Computed values

Compound & System & Theory & Remark & Rate of uptake on bare silicon normalised to that on HfO2 (log10 of the ratio, 400 °C) & Rate of uptake on bare silicon normalised to that on HfO2 (log10 of the ratio, 500 °C) \\
\hline
Si(100) (bare, buckled dimers, p(2×2)) vs. HfO2 (amorphous, 6.7 OH nm⁻²) & initial uptake of methylsilane with no inhibitor, p_precursor = 10 Pa & transition-state theory on optB88-vdW//r2SCAN+rVV10 (no better than guessing on published processes) & r2SCAN+rVV10 missed its lab check on sticking probabilities; first steps on ideal surfaces, not a film's selectivity; one patch of a glass that a learned potential made; this approach missed its lab check on selectivity; uptake on bare Si may be too low & 3.0 & 2.6 \\